Simulation summary

[r2SCAN on HSE06 geometries] rutile SnO2, substitutional Cd impurity at the Sn site, charge -1, spin 1/2, about C2h symmetry, nucleus: Sn with 6 O at 2.04 to 2.07 Å, 2.04 Å from the atom with the most spin, mean of 2 alike (remark: the isotropic part lacks core polarization): isotropic ¹¹⁹Sn hyperfine coupling constant A_iso = 131 MHz, anisotropic ¹¹⁹Sn hyperfine coupling constant b (A∥ = a + 2b) = -2.05 MHz